Calculations on the reaction O-H* + MoOF4 → O-MoF4(OH)* on hydroxylated monoclinic ZrO2 (-111) surface with a bridging OH density of 4.5 nm⁻² (1.33 nm² supercell) with optB88-vdW//r²SCAN+rVV10 (remark: r2SCAN+rVV10 missed its lab check on barriers; includes a rearrangement of the surface; other bonds change too) yield an activation barrier (from the adsorbed state) of 1.55 eV.
With DD-r²SCAN, we obtain for a Pd dopant on a Si site in 4H-SiC in P6_3mc (at the h site of Si, total magnetic moment 0 μ_B for q = +2 and 1 μ_B for q = +1) (remark: such values missed their lab check) a relaxation energy (charge +2, from the geometry of charge +1) of 0.27 eV, a Huang Rhys factor (charge +2, from the geometry of charge +1) of 4.3, an effective phonon energy (charge +2, along the +2/+1 configuration coordinate) of 50 meV, a relaxation energy (charge +1, from the geometry of charge +2) of 0.29 eV, a Huang Rhys factor (charge +1, from the geometry of charge +2) of 4.5 and an effective phonon energy (charge +1, along the +2/+1 configuration coordinate) of 53 meV.
Calculations on B trapped at a vacancy of Ni in NiSi in Pnma (B adjacent to 4 Si and 1 Ni, including the cost of creating the vacancy, B2H6 as B source with H2 as by-product, elemental reservoir for the removed Ni) with RPBE on rescaled r²SCAN geometries (remark: not checked against measurements) yield a solution energy (without zero-point energy) of 3.00 eV and a solution energy (with zero-point energy from r2SCAN) of 2.67 eV.
With optB88-vdW//rev-vdW-DF2, we obtain for the CH3NH2 adsorbate on Ru(0001) (remark: the same calculation in rev-vdW-DF2 missed its lab check) an adsorption energy (negative if bound) of -1.38 eV and a formation energy (against CH4(g), NH3(g) and H2(g)) of -0.35 eV.
With RPBE on r²SCAN geometries, we obtain for Sn on W's site in WSi2 in I4/mmm (rich limits set by the pure elements or spontaneous vacancies, ignoring other compounds) (remark: not checked against measurements; may not be converged with the cell's size) a solution energy (W-rich, Sn from bulk Sn) of 5.86 eV and a solution energy (Si-rich, Sn from bulk Sn) of 4.95 eV.
Calculations on SrTiO3 perovskite ((001) film at +3% biaxial strain, space group Ima2, pseudocubic axes a ≤ b) with DFT (PBEsol) (remark: not checked against measurements; the cell is polar, so this may be a frozen ferroelectric's response; omits the quantum motion that keeps real SrTiO3 non-polar) yield an ionic polarization from formal charges of 31.9 μC/cm².
With ωB97M-V//ωB97X-D3(BJ), we obtain for the gas-phase dissociation TaF4(OtBu)⁻ → TaF3(OtBu) + F⁻ (remark: not checked against measurements) a dissociation energy at 0 K of 3.45 eV.
Calculations on one H2 molecule in amorphous SiOCN with 11% H (modelled as Si40O40N18C10H14) with transition-state theory on r²SCAN+rVV10 (remark: not checked against measurements; the glass is a bond-switching model; uncertain by an order of magnitude or more; a real film may be far more permeable; in some cells the top is approximate, as no saddle converged, or one of the path's saddles is unconfirmed, so the barrier may be too low) yield a log10 of the permeability in mol/(m s Pa) (dilute gas, 25 °C, median over 5 cells) of -18.8, a log10 of the permeability in mol/(m s Pa) (dilute gas, 200 °C, median over 5 cells) of -16.8 and a log10 of the permeability in mol/(m s Pa) (dilute gas, 400 °C, median over 5 cells) of -15.8.
With RPBE on r²SCAN+rVV10 geometries, we obtain for one Mn atom on free-standing monolayer h-BN with a divacancy (remark: not checked against measurements; leaving the opening costs more) a barrier to pass through the sheet from where it lands of 0.13 eV.
With HSE06 hybrid DFT, we obtain for a Sn dopant on a Hf site in monoclinic HfO2 in P2_1/c (charge state -2) an on-site force constant of Sn (softest direction) of 10.8 eV/Å², an on-site force constant of Sn (intermediate direction) of 13.3 eV/Å² and an on-site force constant of Sn (stiffest direction) of 15.1 eV/Å².
Calculations on nitrogen vacancy near the Si2N2O/Si(001) interface (0.4 Å into the amorphous Si2N2O from interface 1, total charge +1, reaction: among the atoms of the N vacancy + H2, a step that breaks Si-Si and H-H and forms Si-H, Si-H and Si-H) with HSE06 + transition-state theory with a kT/h prefactor (remark: one path at one site in one model; a more direct path may be much lower; the H2 is bound to the site; not checked against measurements) yield a log10 of the zero-point-corrected reverse rate per second (at 125 °C) of -9.7 and a log10 of the zero-point-corrected reverse rate per second (at 400 °C) of -0.2.
Calculations on an Al atom (bonded to 4 O at 1.80 to 1.96 Å and 2 Mo at 2.70 to 2.78 Å; 1.6 Å from the defect's centre; 2.4 Å into the amorphous Al2O3 from the electrode's outer plane) at an O vacancy (1.2 Å outside the electrode's outer plane) in a stack of amorphous Al2O3 between Mo(110) electrodes with 6.2 more O per nm² with r2SCAN meta-GGA (remark: one small model of the interface; the stack has a lower, rebuilt form) yield a Bader charge of Al (ground state) of 2.10 e and a gain of electrons on the atom with a core hole (in the bands within about 1 eV of the Fermi level) of 0.03.
Calculations on the gas-phase dissociative ionization e⁻ + Co(CO)2(NO)(NCMe) → Co(CO)(NO)(NCMe) + CO⁺ + 2 e⁻ (NCMe: acetonitrile) with ωB97M-V//ωB97X-D3(BJ) (remark: not checked against measurements; spin-contaminated) yield a thermochemical threshold energy at 0 K of 15.24 eV.
Calculations on a Co dopant on a Ge site in α-GeTe with r²SCAN+rVV10 yield a unpaired electrons (charge 0) of 3, a unpaired electrons (charge -1) of 2, a unpaired electrons (charge -3) of 0.0, a local moment on the Co atom (charge 0, in its PAW sphere) of 2.35 μB and a local moment on the Co atom (charge -1, in its PAW sphere) of 1.82 μB.
Calculations on a surface O atom (bonded to Si, and to Hf of the adsorbate; 0.3 Å below the adsorbate-free surface's top heavy atom) beside the adsorbed product of the step O-Hf(NEtMe)3* + H2Se → O-Hf(NEtMe)2(SeH)* + HNEtMe (earlier: Hf(NEtMe)4 binds at O-H and loses NEtMe as HNEtMe) on α-cristobalite SiO2(101) with 4.9 Q³ silanols/nm² (0.61 nm⁻² coverage) with PBEsol ΔSCF on r²SCAN+rVV10 geometries (remark: its lab check passed, but had no case like this; the product may have lower forms) yield a core-level O 1s binding energy (from the vacuum level of the adsorbate-free surface, calibrated to one measured line) of 536.40 eV and a core-level O 1s binding-energy shift (relative to the substrate's own line) of -1.54 eV.
Calculations on the RhH(PF3)4 adsorbate on Rh(111) with optB88-vdW//rev-vdW-DF2 (remark: the same calculation in rev-vdW-DF2 missed its lab check; an adsorbed state has a lower form, perhaps behind a barrier) yield an adsorption energy (negative if bound) of -1.32 eV and a formation energy (against Rh(s), HF(g), PH3(g) and H2(g)) of -9.32 eV.
With PBE0-D3(BJ)//ωB97X-D3(BJ), we obtain for the gas-phase ion-pair formation e⁻ + Hf(NMe2)3(NEtMe) → Hf(NMe2)2(NEtMe)⁺ + NMe2⁻ + e⁻ (remark: not checked against measurements) a thermochemical threshold energy at 0 K of 8.77 eV.
Calculations on a Cl interstitial defect in Pd in Fm-3m (p(HCl) = p(H2) = 1 bar, assuming no compound formation) with RPBE on rescaled r²SCAN geometries (remark: not checked against measurements; run without spin, though r2SCAN would give the crystal moments) yield a log10 of the solubility in Cl atoms per host atom (100 °C) of -63.3, a log10 of the solubility in Cl atoms per host atom (400 °C) of -37.4 and a log10 of the solubility in Cl atoms per host atom (800 °C) of -25.4.
Calculations on the aqueous cleavage of the Si-N bond of Si(NH2)3-NH2 (a cluster model of silicon nitride) by water (helped by H3PO4) (3 further explicit waters, etchant at 1 mol/L, associative path) with ωB97M-V/SMD//B3LYP-D4 (remark: this method missed its lab check) yield an electronic energy of the reactant complex relative to the separated reactants of -80.8 kJ/mol, an electronic energy of the first transition state relative to the separated reactants (Si-O forms) of -53.9 kJ/mol, an electronic energy of the first intermediate relative to the separated reactants (adduct) of -99.4 kJ/mol, an electronic energy of the second transition state relative to the separated reactants (H transfer) of -76.6 kJ/mol, an electronic energy of the second intermediate relative to the separated reactants (adduct) of -86.2 kJ/mol and an electronic energy of the third transition state relative to the separated reactants (2 H transfers) of -84.0 kJ/mol.
With r2SCAN meta-GGA, we obtain for an O atom (bonded to 3 In and 1 Zn; 3.02 Å from the defect) at an O vacancy (charge +2; the missing O was bonded to 2 In and 2 Ga; nearest metals In at 2.2 Å, In at 2.5 Å, Ga at 2.5 Å, Ga at 2.6 Å and In at 3.0 Å) in a-InGaZnO (In:Ga:Zn = 2:1:1) (remark: such values missed their lab check; a learned potential made the glass; includes a lasting rearrangement of the glass) a quadrupole coupling C_Q of ¹⁷O of -2.47 MHz and a field-gradient asymmetry η of 0.18.
With RPBE, we obtain for N solute at the fcc Cu Σ3 (112)[1-10] STGB (areal solute density 1.6 atoms/nm²) (remark: the same calculation in r2SCAN missed its lab check) a segregation energy from its most stable site in bulk Cu (negative if bound) (most stable site) of -0.30 eV.
With r2SCAN meta-GGA, we obtain for V_O in amorphous In-Ga-Zn-O (In:Ga:Zn = 1:4:1 at. ratio) (mean over O sites coordinated by 2 Ga and 2 Zn) (remark: a learned potential made the glass; not checked against measurements) an energy relative to the average O site (charge +2) of -0.14 eV.
Calculations on an isolated neutral Ti–Cu atom pair (lowest-lying state found, measured from the free-atom dissociation limit) with scalar-relativistic LDA (remark: not checked against measurements) yield an interaction energy (0.5 Å apart) of 1107.9 eV, an interaction energy (0.6 Å apart) of 571.1 eV, an interaction energy (0.7 Å apart) of 316.6 eV, an interaction energy (0.8 Å apart) of 186.9 eV, an interaction energy (0.9 Å apart) of 113.8 eV and an interaction energy (1 Å apart) of 69.38 eV.
With optB88-vdW//r²SCAN+rVV10, we obtain for MoO2Cl2 adsorbed on a full inhibitor layer of bis(dimethylamino)dimethylsilane (bound by SiMe2(NMe2)2 + H* → SiC4H12N* + C2H7N; 1.8 per nm²) on amorphous Al2O3 surface with an OH density of 7.2 nm⁻² (1.11 nm² supercell) (remark: not checked against measurements; includes a rearrangement of the surface; one patch of a glass that a learned potential made; the slab has a lower form) a molecular adsorption energy (negative if bound) of -1.45 eV.